DFT results

- PdNi2 (P-3m1): vdW-DF-cx (remark: doubtful: it includes the strain energy of another functional's geometry) formation enthalpy 0.09 eV atom⁻¹
- La3Te2S (I4/mmm): r2SCAN meta-GGA formation enthalpy -1.99 eV atom⁻¹